{"compound": "zinc-blende cadmium(II) telluride", "space_group": "F-43m", "system": "biaxially strained by +3% in the (001) plane, cell otherwise fixed", "method": "DFT-HSE06", "theoretical E_g (direct) [eV]": 1.344, "measured": "unstrained CdTe (F-43m): band gap 1.49 eV (300 K)"}
{"compound": "TiMoN", "space_group": "P3m1", "method": "PET-OMat-S (machine-learned potential)", "volume per atom [Å³/atom]": 12.3}
{"compound": "TiMoCu2", "space_group": "P-6m2", "system": "on the lattice of TiTaCu2", "method": "DFT-r2SCAN", "mean nearest-neighbour (NN) spacing [Å]": 2.743, "avg. NN distance at the Mo site (12 neighbors) [Å]": 2.749}
{"compound": "zinc-blende boron monoarsenide", "system": "-0.8% (111) biaxial strain", "method": "DFT-PBEsol", "CBM effective mass [m₀]": 0.29}